Simulation summary

Q: What does PBEsol+SOC give for Sc3Co2Ga (P4/mmm)?
A: The density of states within about 0.4 eV of the Fermi energy is 0.572 states/eV per atom, the maximum spin magnetic moment on a single atom is 0.499 μ_B and the max. abs. orbital moment on a single atom is 0.025 μ_B.

Task: estimate the HISS result for Bi_Sb (next to 2 B) in tetragonal In2BSb3 (I-4m2) (1 in 15).
Answer: density of states within about 0.4 eV of the Fermi energy 0.045 states/eV per atom

Task: estimate the PBEsol result for Ti substituting for V in Hf2Nb2VC5 (R3m) (1 in 4).
Answer: density of states within about 0.4 eV of the Fermi energy 0.332 states/eV per atom

Task: estimate the HSE06 result for In substituting for Si (5-fold site) in SrCuSi3 (I4mm) (1 in 27).
Answer: density of states within about 0.4 eV of the Fermi energy 0.178 states/eV per atom

Q: What does r2SCAN give for neutral Mo_W in orthorhombic NbW2Mo3 (Cmmm) (36-atom cell)?
A: The density of states within about 0.4 eV of the Fermi energy is 0.453 states/eV per atom.

Q: What does HSE06 give for Al_Pt in rhombohedral MgPt2Zn2Ga2 (R-3m) (1 in 8)?
A: The density of states within about 0.4 eV of the Fermi energy is 0.246 states/eV per atom.

Q: What does HSE06 give for tetragonal Au4In5Sn3 (I-42m)?
A: The density of states within about 0.4 eV of the Fermi energy is 0.308 states/eV per atom.

Q: What does r2SCAN give for Al_Ni in tetragonal MnFeCoNi (I-4m2) (12.5% Al)?
A: The density of states within about 0.4 eV of the Fermi energy is 0.925 states/eV per atom, the spin polarization P close to the Fermi level is -38.02 %, the net magnetic moment of the simulation cell (spin only) is 63.83 μ_B and the maximum spin magnetic moment on a single atom is 3.244 μ_B.